Computed values

- Mg3O2S in P-3m1: SCAN CBM effective mass 0.31 m_e
- MnCo2Ni intermetallic in P3m1: r2SCAN net spin moment 1.86 μB/atom
- titanium niobium silicide (TiNbSi2) in Immm: PBE electronic density of states near the Fermi level (within about 0.4 eV) 0.523 states/eV per atom
- cadmium(II) fluoride, 2D form, 180°-twisted bilayer, F-on-Cd stacking: LDA (remark: doubtful) electron affinity 5.80 eV
- C2GePb4Sn in P3m1, 1/1 SL: PBE density ρ 8.313 g/cm³, mean nearest-neighbor separation 2.465 Å, lattice parameter a 3.709 Å, lattice constant c 17.50 Å, mean bond length at the Ge site for 4-fold coordination 2.943 Å, mean bond length at the Sn site for 4-fold coordination 3.556 Å
- mercury hafnium oxide (HgHfO3) in R-3c: WC calculated band gap 1.42 eV
- ordered Sn0.25Si0.375Ge0.375 in Pm, 1/1 SL: SevenNet-l3i5 (machine-learned potential) K0 62 GPa
- BrLaTe in Pnma: PBEsol reciprocal of the direction-averaged inverse hole effective mass 0.505 m_e